DFT results

r2SCAN+rVV10 with HSE06 band edges run on cubic BaS(100) on a cubic Bi₁₂SiO₂₀(100) substrate finished: valence band discontinuity ΔE_v (positive if higher in BaS) = 0.808 eV, conduction band discontinuity ΔE_c (positive if higher in BaS) = 0.504 eV
r2SCAN+rVV10 with HSE06 band edges run on cubic HfO₂(110) on a monoclinic Ta₂O₅(100) substrate finished: valence band discontinuity ΔE_v (positive if higher in HfO₂) = -0.147 eV, conduction band discontinuity ΔE_c (positive if higher in HfO₂) = 0.599 eV